With HSE06, we obtain for the (100) surface of Zr2ZnN (Cmcm) (4.9 Å film) a work function Φ of 3.30 eV.
Calculations on the neutral boron vacancy in CoIrScB2 (I-4m2, no. 119) (periodic cell with 25 atoms) with r2SCAN yield a DOS within ~0.4 eV of E_F of 0.532 states/eV per atom.
Calculations on the (10-11) surface plane of Mn2SrF6 (P-31m, no. 162) (10.5-Å-thick slab) with PBEsol yield a CBM depth below vacuum of 2.63 eV.
With HSE06, we obtain for SnSr5Se6 (C2/m, no. 12) a calculated lowest direct bandgap of 3.061 eV and a harmonic average of the effective mass of holes over crystal directions of 1.891 m₀.
Calculations on In substituting for Al in Sc2AlN (P63/mmc) (1 in 8) with PET-OMat-S (machine-learned potential) yield a substitutional energy of -0.28 eV.
Calculations on the (110) surface plane of InAgLaSr (F-43m, no. 216) (11.0-Å-thick slab) with HSEsol+SOC yield a calculated E_gap of 0.00 eV.
With r2SCAN, we obtain for the (001) surface of Y3Cu4Si2 (C2/m) (15.3 Å film) an average distance from each atom to its closest neighbor of 2.549 Å, a distance between the top and bottom atomic planes of the slab of 12.83 Å and a shortest nearest-neighbor distance of 2.314 Å.
With r2SCAN, we obtain for CuSr2SO2 (Immm, no. 71) an E_form of -1.87 eV atom⁻¹.
Calculations on the (11-20) surface plane of Al2CuPtTi2 (P-6m2, no. 187) (4.3-Å-thick slab) with r2SCAN+SOC yield a work function Φ of 4.70 eV.
Calculations on Ga4YSr (I-4m2, no. 119) with PBEsol yield a DOS within ~0.2 eV of E_F of 0.592 states/eV per atom, a shear modulus (VRH average) of 39.83 GPa, a modulus of elasticity (Hill average) of 99.10 GPa, an elastic stiffness constant C11 of 94.52 GPa, an elastic stiffness constant C12 of 54.81 GPa and an elastic stiffness constant C13 of 34.15 GPa.
With SevenNet-l3i5+D3(BJ) (machine-learned potential), we obtain for MgSnSi2O6 (R3) (remark: without LO-TO splitting) an ω_max(Γ) of 775 1/cm.
Calculations on a neutral Ga vacancy in Ga2AlSb3 (Cm) (36-atom cell, from the pure elements) with PBEsol (remark: doubtful) yield a formation energy of 1.97 eV.
With r2SCAN, we obtain for Cu4PdMg5 (P4/mmm, no. 123) an E_form of -0.19 eV atom⁻¹.
Calculations on a (110)-cut slab of Pt4Rh (film thickness ~9 Å, {210}-oriented with respect to the parent cubic axes, Ni in place of the outermost Pt) with HLE17 yield a magnetic moment of 0.71 Bohr magnetons per atom.
With MACE-MPA-0 (machine-learned potential), we obtain for ZnCuTi4 (P4/mmm, no. 123) a cell volume per atom of 15.8 A^3/atom.
Calculations on CsTiSe2 (C2/c) with r2SCAN+rVV10 (remark: doubtful) yield an average electron effective mass of 1.79 m₀.